Computed values

Formula & Symmetry & System & Method & Remark & Surface energy per unit area [J m⁻²] \\
\hline
TaCo3 & No. 139 & (100) slab, film 5.4 angstroms in thickness & r²SCAN & doubtful & 2.53 \\
Mn3Co & No. 139 & (100) slab, film 8.7 angstroms in thickness & PBEsol & doubtful & 3.33 \\
CoNiSi2 & No. 4 & (100) slab, film 13.2 angstroms in thickness & PBEsol & - & 2.18 \\
Nb3W2Mo & No. 99 & (110) slab, film 9.0 angstroms in thickness & HSE12+SOC & doubtful: it includes the strain energy of another functional's geometry & 3.01 \\
Cs2MgBr4 & No. 139 & (100) slab, film 8.0 angstroms in thickness & PET-MAD-S 1.6 (machine-learned potential) & - & 0.22 \\
Ti3Ir & No. 71 & (010) slab, film 4.4 angstroms in thickness & PET-OMat-S (machine-learned potential) & - & 1.90 \\
Ni6AuZn5 & No. 10 & (001) slab, film 18.7 angstroms in thickness & HSE06 & doubtful: it includes the strain energy of another functional's geometry & 1.63 \\
Ag5SnSe6 & No. 12 & (010) slab, film 11.6 angstroms in thickness & PBEsol & - & 0.51 \\
Hf4RhCu & No. 123 & (101) slab, film 12.2 angstroms in thickness & PET-OMAD-S (machine-learned potential) & - & 2.17 \\
CuZnAs & F-43m & (110) surface, 6.1 Å film & r²SCAN & - & 0.86 \\
AgCu4 & No. 12 & (001) slab, film 8.2 angstroms in thickness & EAM (force field) & - & 1.54 \\
Ge3C & No. 44 & (010) slab, film 11.8 angstroms in thickness & AM05 & doubtful: it includes the strain energy of another functional's geometry & -0.04 \\